{"formula": "wurtzite GaN", "sg": "P63mc", "case": "O-vacancy pair (O_N–V_N), net magnetization 1 μB (q = +1), 0 μB (q = 0)", "xc": "DFT (r2SCAN)", "ΔQ (+1/0) [amu^½ Å]": 2.78, "largest single-atom relaxation between charge states +1 and 0 [Å]": 0.15}